Calculated properties

gas-phase ion-pair formation e⁻ + InCl2(NMe2) → InCl2⁻ + NMe2⁺ (rearranged) + e⁻ / PBE0-D3(BJ)//ωB97X-D3(BJ) (remark: not checked against measurements) / thermochemical onset at 0 K: 4.88 eV
Ru (hcp) sigma-7 (21-30)[0001] symmetric tilt boundary containing Ar, one solute per 0.61 nm² of boundary area / r2SCAN (remark: not checked against measurements; the host has moments that may be an artifact) / E_seg^FS (substitutional site in bulk Ru → most stable site on either fracture surface, negative = bound): -9.29 eV
surface AlH(CH3)2 splitting into AlH(CH3) and CH3, all adsorbed, on Al/Ir-terminated IrAl(110) precovered with 2.9 PF3 per nm², 1.02 nm² of surface per periodic cell / harmonic transition-state theory on r2SCAN+rVV10//rev-vdW-DF2 (remark: the same calculation in rev-vdW-DF2 missed its lab check on clean surfaces' barriers; a bond is so stretched that an adsorbate may be little more than its pieces; the layer rearranges into a higher form than its reference, and a lower one may exist) / log10 of the rate constant of the forward reaction in s⁻¹ at 200 °C: 9.3 / log10 of the rate constant of the forward reaction in s⁻¹ at 300 °C: 9.9 / log10 of the rate constant of the forward reaction in s⁻¹ at 400 °C: 10.3 / log₁₀(k_−1/s⁻¹), reverse step, per site with θ = 1 for each reacting adsorbate, T = 300 °C: 5.4
amorphous In-Zn-O with In:Zn = 1:1, Zn atom (bonded to 4 O at 1.88 to 1.97 Å), non-defective cell, melt-quench realization 7 / HSE06 on r2SCAN geometries (remark: such values missed their lab check; a learned potential made the glass) / ⁶⁷Zn quadrupole coupling C_Q (eQV_zz/h): 21.8 MHz
surface reaction cyclo[CCCCHCHCH](ads) → cyclo[CCCCCHCH](ads) + H(ads) on Ti5Si3(0001) with mixed Si/Ti termination / harmonic transition-state theory on r2SCAN+rVV10//rev-vdW-DF2 (remark: the same calculation in rev-vdW-DF2 missed its lab check on barriers; run without spin, with rev-vdW-DF2's change with spin added; the program warned about an electronic state) / log10 of the rate constant of the forward reaction in s⁻¹ at 200 °C: -11.1 / log10 of the rate constant of the forward reaction in s⁻¹ at 300 °C: -6.8 / log10 of the rate constant of the forward reaction in s⁻¹ at 400 °C: -3.7 / log₁₀(k_−1/s⁻¹), reverse step, per site with θ = 1 for each reacting adsorbate, T = 300 °C: -5.2
amorphous La2O3, reaction La-O + H2 → La-H + H-O of one molecule with one La-O bond, at one 2.39 Å bond picked for a low transition state and for a low product, with the attacked La bonded to 6 O, and the leaving O to 3 La at angles of 105° and 106° to the bond / transition-state theory on r2SCAN+rVV10 (remark: not checked against measurements; a learned potential made the glass; the attacked bond doesn't fully break; no tunnelling or back reaction) / log10(A/s⁻¹) at 25 °C (ZPE term included in A): 13.5 / log10(A/s⁻¹) at 400 °C (ZPE term included in A): 13.0 / log10(A/s⁻¹) at 900 °C (ZPE term included in A): 12.7
cubic aluminium arsenide, point defect Ge_As, defect charge +1, spin moment 2 μ_B, concentration 1·10²⁰ cm⁻³, neglecting scattering by free electrons and holes / PBEsol (partly with r2SCAN force constants) + T-matrix and Boltzmann transport (remark: the same calculation in r2SCAN missed its lab check on dopants that give free carriers; the defect's scattering is probably a little low; leaves out scattering by the defect's spin or reorientation; rough, as its electronic state depends on the k-points; sensitive to a small gap between the defect's levels) / relative reduction in κ_ph (300 K): 53 % / increase in thermal resistivity at room temperature: 16 m K/kW
otherwise clean InAs(001)-β2(2×4) surface, reaction PH3(g) + CH3* → PH2* + CH4(g) (exchange with a surface group; the molecule's H atom bonds to the surface group's C atom, and the rest of the molecule stays on the surface) at a surface In atom at the trench's edge, co-adsorbed H on an adjacent As, slab supercell with 2.96 nm² surface area per side / RPBE//r2SCAN+rVV10 (remark: not checked against measurements) / activation energy with respect to the adsorbed reactant: 1.21 eV / relative energy of the transition state (zero = separated reactants): 1.13 eV / backward barrier from the adsorbed products: 1.41 eV